Relaxed structures from a DFT study of the gas-phase ligand exchange PtH2F4 + BH3 → PtH3F3 + BH2F

They can include metastable forms and fragments. Learned potentials proposed many of the starting structures.

The products' complex (1 B, 4 F, 5 H and 1 Pt atoms, singlet), relaxed in ωB97X-D3(BJ):
11
pbc="F F F"
Pt 0.047 0.609 0.35
F 1.834 1.505 -0.204
F 1.972 -0.551 0.758
F -0.054 -0.418 -1.506
F 0.135 1.448 2.028
H -1.075 1.54 -0.034
H 2.273 0.338 0.343
B -1.064 -1.208 -0.939
H -0.695 -2.216 -0.426
H -1.198 -0.152 0.858
H -2.175 -0.895 -1.23
